Compound, Symmetry, Case, Theory, Remark, γ_surf [J/m^2]
NiO₆PtSr₃, R-3c, (11-23) slab, r2SCAN, perhaps lowered by a distortion, 1.21
glaserite-type K₃O₈V₂Y, -, (0001) slab, r2SCAN, -, 0.41
Al₄C₂SSe, I-4, (101) slab, r2SCAN, may be polar, 1.67
Li₄O₈Zr₃, P2/c, (101) slab, r2SCAN, -, 1.06
Ba₂O₃Sr, Immm, (105) slab, r2SCAN, -, 0.53
BiIn7Se20, Cm, (10-1) surface, r2SCAN+rVV10, -, 0.15
PrBeN, Cmcm, (101) surface, r2SCAN+rVV10, -, 1.21
NiRh3, P63/mmc, (30-31) surface, r2SCAN, -, 2.31